## ZrTiN2 in R-3m, +1.6% biaxial strain in the (0001) plane
DFT-PBE results
density of states within about 0.2 eV of the Fermi level: 0.419 states/eV per atom
energy relative to the unstrained cell: 7.307 meV/atom
mean in-plane stress, positive in tension: 6.839 GPa

## niobium tungsten chromium nitride (NbW3CrN5) in P3m1
DFT-PBE results
density of states within about 0.2 eV of the Fermi level: 0.591 states/eV per atom
spin polarisation near the Fermi level: 27.76 %

## strontium tantalum niobium oxide (SrTaNb2O6) in Amm2, -3% equibiaxial strain in (100)
DFT (r2SCAN) results
density of states within about 0.2 eV of the Fermi level: 0.406 states/eV per atom
energy relative to the unstrained cell: 33.41 meV/atom
mean in-plane stress, positive in tension: -12.86 GPa

## intermetallic Co3Ag in Imm2
WC results
density of states within about 0.2 eV of the Fermi level: 0.872 states/eV per atom
spin polarisation near the Fermi level: -61.76 %
largest spin moment on one atom: 1.710 μB

## HfMoCSi in R3m
DFT-PBEsol results
density of states within about 0.2 eV of the Fermi level: 0.415 states/eV per atom
mean Fermi velocity: 3.676 10⁵ m/s

## NbWS2Se2 in P3m1, +2% equibiaxial strain in (0001)
GFN1-xTB (tight binding) results
density of states within about 0.2 eV of the Fermi level: 0.802 states/eV per atom
energy relative to the unstrained cell: 7.477 meV/atom
mean in-plane stress, positive in tension: 3.157 GPa

## zirconium molybdenum nitride (ZrMoN2) in P-6m2, -1% equibiaxial strain in (0001)
DFT-PBEsol results
density of states within about 0.2 eV of the Fermi level: 0.442 states/eV per atom
mean Fermi velocity: 2.652 10⁵ m/s
energy relative to the unstrained cell: 2.686 meV/atom
mean in-plane stress, positive in tension: -4.537 GPa

## MnP-type nickel monosilicide in Pnma, uniaxial strain ∥ [010]: -0.5%
DFT-PBE results
density of states within about 0.2 eV of the Fermi level: 0.258 states/eV per atom
energy relative to the unstrained cell: 0.087 meV/atom
uniaxial stress, positive in tension: -0.472 GPa

## BaCd4La in F-43m
DFT-PBE results
density of states within about 0.2 eV of the Fermi level: 0.680 states/eV per atom

## KNaInHg in P4/nmm
DFT (r2SCAN) results
density of states within about 0.2 eV of the Fermi level: 0.531 states/eV per atom

## intermetallic LuIn3 in Pm-3m, keeping the LaIn3 lattice
DFT-PBEsol results
remark: doubtful
density of states within about 0.2 eV of the Fermi level: 0.401 states/eV per atom
mean Fermi velocity: 8.091 10⁵ m/s

## TiMoSi4 in Amm2
DFT-PBE results
density of states within about 0.2 eV of the Fermi level: 0.572 states/eV per atom

## ZrTi3Si4 in Pmmm
WC results
density of states within about 0.2 eV of the Fermi level: 0.576 states/eV per atom

## Pt6PbSb in P4/mmm
RPBE+SOC results
remark: doubtful
density of states within about 0.2 eV of the Fermi level: 0.543 states/eV per atom

## Ti4Si3Ge in P2/m, +1% biaxial (001) strain at constant perpendicular cell length
DFT-PBE results
density of states within about 0.2 eV of the Fermi level: 0.559 states/eV per atom
energy relative to the unstrained cell: 1.705 meV/atom
mean in-plane stress, positive in tension: 2.575 GPa

## Ni2GeSi2 in I4/mmm
optB86b-vdW results
density of states within about 0.2 eV of the Fermi level: 0.468 states/eV per atom

## palladium nickel germanide (PdNiGe) in P3m1, +0.8% equibiaxial strain in (0001)
AM05 results
density of states within about 0.2 eV of the Fermi level: 0.543 states/eV per atom

## vanadium osmium germanide (V6OsGe) in Pm-3, uniaxial strain ∥ [110]: -1.5%
revPBE results
density of states within about 0.2 eV of the Fermi level: 0.848 states/eV per atom

## ruthenium molybdenum nitride (RuMoN2) in R-3m, P = 4 GPa
PBE+SOC results
density of states within about 0.2 eV of the Fermi level: 0.706 states/eV per atom
mean Fermi velocity: 4.443 10⁵ m/s

## barium yttrium arsenide (BaYAs) in I4/mmm, -1% equibiaxial strain in (110)
rSCAN results
density of states within about 0.2 eV of the Fermi level: 0.909 states/eV per atom

## FeNiP2Br2 in Pm, P = 9 GPa
vdW-DF-C09 results
density of states within about 0.2 eV of the Fermi level: 0.530 states/eV per atom

## CdHgSTe in P4/mmm, keeping the GeHgSTe lattice
DFT (r2SCAN) results
density of states within about 0.2 eV of the Fermi level: 0.192 states/eV per atom

## LiSc2Ga2 in P4/mbm, +1.2% biaxial strain in the (100) plane
DFT (r2SCAN) results
density of states within about 0.2 eV of the Fermi level: 0.691 states/eV per atom
energy relative to the unstrained cell: 1.966 meV/atom
mean in-plane stress, positive in tension: 1.458 GPa

## intermetallic Fe2CoPtNi4 in Pmm2, under uniaxial strain of +4.5% in the [010] direction, other dimensions fixed
DFT-PBEsol results
density of states within about 0.2 eV of the Fermi level: 0.695 states/eV per atom
spin polarisation near the Fermi level: -53.06 %
largest spin moment on one atom: 2.935 μB
energy relative to the unstrained cell: 21.75 meV/atom
uniaxial stress, positive in tension: 13.46 GPa